According to DFT-LDA, orthorhombic AlCu2Rh2NbTi2 (Pmm2) (remark: doubtful: it includes the strain energy of another functional's geometry) has a ΔH_mix relative to Ti3Rh2Cu2Al (Pmm2) and Nb3Rh2Cu2Al (Pmm2) of -0.007 meV per atom.